DFT-PBEsol gives a neutral interstitial Li atom (Li_i) in MgCd2Te3 in P3m1 (36 atoms per supercell, pure elements as reference) an E_form of 0.2 eV. DFT-PBEsol predicts that a neutral O vacancy (V_O) (next to 1 Sn and 3 Zn) in MgZn3Sn2O8 in Imm2 (28 atoms per supercell, pure elements as reference) has an E_form of 3.9 eV. hybrid DFT (HSE06) gives a neutral native Cu interstitial (Cu_i) in Sr2Cu3Se2O2 in I4/mmm (simulation box of 36 atoms) (remark: doubtful: a missing or small moment may come from starting with too little spin, or none) a density of states within about 0.4 eV of the Fermi energy of 0.053 states/eV per atom. DFT-PBEsol predicts that a Cu-on-Zn substitution (Cu_Zn) in Sc2ZnO4 in Fd-3m (1 of 4 replaced) has a total spin magnetic moment of the cell of 1 μ_B and a maximum atom-resolved spin moment of 0.608 μ_B.